Simulation summary

monoclinic Mn6Fe3Co2Ni (No. 9) was studied in r2SCAN, where its density of states within about 0.4 eV of the Fermi energy equals 1.271 states/eV per atom and its E_rel (reference: Cm ordering, 67% unlike pairs) equals 0.349 meV atom⁻¹. Within PBEsol, orthorhombic MnAl6 (+1.2% shear strain between [001] and [100]) is found to have a density of states within about 0.4 eV of the Fermi energy of 0.343 states/eV per atom, a strain energy per atom of 0.381 meV atom⁻¹ and a tangential stress of 0.684 GPa. tetragonal Cu9Hg2Ge (No. 123) was studied in LDA, where its density of states within about 0.4 eV of the Fermi energy equals 0.279 states/eV per atom. Within mBEEF, hexagonal Ti5Pb3 (No. 193) (+2.4% uniaxial strain along [0001], other dimensions held) is found to have a density of states within about 0.4 eV of the Fermi energy of 0.982 states/eV per atom. Si5Ge6C (Pm) (at 1.5 GPa) was studied in GFN1-xTB (tight binding), where its density of states within about 0.4 eV of the Fermi energy equals 0.133 states/eV per atom. Within HSE06, orthorhombic HfZr2Pt4Ge4 (No. 71) (at 8 GPa) (remark: doubtful: the average over energy may be far from the value at the Fermi level itself, and can even change the other way) is found to have a density of states within about 0.4 eV of the Fermi energy of 0.209 states/eV per atom. Within r2SCAN, trigonal V3Si5C8 (No. 156) (on the lattice of Ta3Si5C8) is found to have a density of states within about 0.4 eV of the Fermi energy of 0.301 states/eV per atom, a DOS spin polarization near E_F of 69.98 % and a max. atomic spin moment m_s of 1.050 μ_B. Within rev-vdW-DF2, HfNbSnS6 (P312) is found to have a density of states within about 0.4 eV of the Fermi energy of 0.248 states/eV per atom. Within SOGGA, monoclinic Fe9Al2Ga (No. 12) (Immm order) is found to have a density of states within about 0.4 eV of the Fermi energy of 1.008 states/eV per atom, a DOS spin polarization near E_F of -23.97 % and a max. atomic spin moment m_s of 2.341 μ_B. Within LDA, orthorhombic FeCo10Ni (No. 25) (at 20 GPa) is found to have a density of states within about 0.4 eV of the Fermi energy of 1.438 states/eV per atom, a DOS spin polarization near E_F of 5.78 % and a max. atomic spin moment m_s of 1.488 μ_B. monoclinic Ca2CoNi3 (No. 12) (+1.2% uniaxial strain along [010]) was studied in r2SCAN, where its density of states within about 0.4 eV of the Fermi energy equals 0.729 states/eV per atom, its max. atomic spin moment m_s equals 1.793 μ_B, its strain energy per atom equals 0.734 meV atom⁻¹ and its uniaxial stress (+ tensile, − compressive) equals 1.235 GPa. monoclinic Pt3Ni5Ge3Si5 (No. 8) (at 3 GPa) was studied in LDA, where its density of states within about 0.4 eV of the Fermi energy equals 0.313 states/eV per atom. orthorhombic MnPbSb2O8 (No. 65) (on the lattice of MnSnSb2O8) was studied in PBEsol, where its density of states within about 0.4 eV of the Fermi energy equals 0.236 states/eV per atom, its DOS spin polarization near E_F equals 6.33 % and its max. atomic spin moment m_s equals 2.699 μ_B. Within PBEsol, CaIrP (Pmc21) is found to have a density of states within about 0.4 eV of the Fermi energy of 0.558 states/eV per atom. monoclinic Au2InSb (No. 6) was studied in optB88-vdW, where its density of states within about 0.4 eV of the Fermi energy equals 0.401 states/eV per atom. rhombohedral Pd3Ni3Ag2AuSn6 (No. 146) (+2% biaxial strain in the (10-10) plane, other dimensions held) was studied in r2SCAN, where its density of states within about 0.4 eV of the Fermi energy equals 0.353 states/eV per atom, its strain energy per atom equals 11.33 meV atom⁻¹ and its mean in-plane stress σ_∥ (positive = tensile) equals 4.723 GPa. Within HSEsol, orthorhombic HfZr2TiN4 (No. 47) is found to have a density of states within about 0.4 eV of the Fermi energy of 0.291 states/eV per atom. Within PBEsol, orthorhombic Fe9Mo3Co2 (No. 38) (at 5 GPa) is found to have a density of states within about 0.4 eV of the Fermi energy of 1.083 states/eV per atom, a DOS spin polarization near E_F of -16.81 % and a max. atomic spin moment m_s of 2.419 μ_B. trigonal Sn3Si3C4Ge2 (No. 156) (at 4 GPa) was studied in mBEEF, where its density of states within about 0.4 eV of the Fermi energy equals 0.125 states/eV per atom. orthorhombic Co4SSe2Te (No. 21) was studied in PBEsol, where its density of states within about 0.4 eV of the Fermi energy equals 0.832 states/eV per atom. MoCoGe (Pnma) was studied in r2SCAN, where its density of states within about 0.4 eV of the Fermi energy equals 0.833 states/eV per atom. rhombohedral SiGe7P16 (No. 148) was studied in r2SCAN, where its density of states within about 0.4 eV of the Fermi energy equals 0.212 states/eV per atom. rhombohedral BaPb3 (No. 166) (+1.6% biaxial strain in the (0001) plane, other dimensions held) was studied in r2SCAN, where its density of states within about 0.4 eV of the Fermi energy equals 0.484 states/eV per atom, its strain energy per atom equals 3.349 meV atom⁻¹ and its mean in-plane stress σ_∥ (positive = tensile) equals 1.092 GPa. triclinic AgAu5Sn4Sb4 (No. 2) was studied in revTPSS, where its density of states within about 0.4 eV of the Fermi energy equals 0.411 states/eV per atom.